(100) Mg5In surface [Amm2], thickness t = 9.7 Å / HSE06 hybrid DFT (remark: doubtful) / density of states within about 0.2 eV of the Fermi energy 0.379 states/eV per atom
PtS2 (platinum(IV) sulfide) [R-3m] / HSEsol / effective mass of electrons 0.33 m0
YInO3 [Pnma], (001) surface, 8.2 Å film / DFT (PBEsol) / EA 3.97 eV
(10-10) Na3Sr3Sb2Bi surface [P-62m], thickness t = 21.3 Å / PET-OMat-S (machine-learned potential) / surface energy σ 0.53 J m-2
Cs2AuSb [Cmcm], Te incorporated on the Sb sublattice, 1 of 8 replaced / SOGGA / calculated largest energy gap near the Fermi level 0.690 eV / calculated HOMO-LUMO energy gap ΔE_HL 0.000 eV
VCr3 [P4/mmm], neutral vanadium monovacancy, 32 atoms/cell / AM05 / density of states within about 0.4 eV of the Fermi energy 0.825 states/eV per atom
(010) HfZrW2C4 surface [C2/m], thickness t = 4.7 Å / PET-MAD-S 1.6 (machine-learned potential) / surface energy σ 3.27 J m-2
MnGa2S3Te [P1], neutral Ga monovacancy (site 1 of 2), 35 atoms/cell / HISS / calculated largest energy gap near the Fermi level 1.357 eV / calculated HOMO-LUMO energy gap ΔE_HL 0.524 eV / net μ_spin per cell 24 μB / maximum spin magnetic moment on a single atom 4.526 μB